{"compound": "Pt3Au2Ag intermetallic", "space_group": "Amm2", "method": "EAM (force field)", "remark": "without LO-TO splitting", "highest zone-center phonon frequency [cm-1]": 175}
{"compound": "magnesium nickel silver germanide MgNi2AgGe2", "space_group": "Pmn2_1", "method": "PET-OMat-S (machine-learned potential)", "remark": "without LO-TO splitting", "highest zone-center phonon frequency [cm-1]": 259}
{"compound": "In4AlP2As3", "space_group": "R3m", "method": "PET-OMat-S (machine-learned potential)", "remark": "without LO-TO splitting", "highest zone-center phonon frequency [cm-1]": 354}
{"compound": "ordered InP0.5As0.5", "space_group": "I-42d", "method": "GGA-PBEsol", "remark": "without LO-TO splitting", "highest zone-center phonon frequency [cm-1]": 319}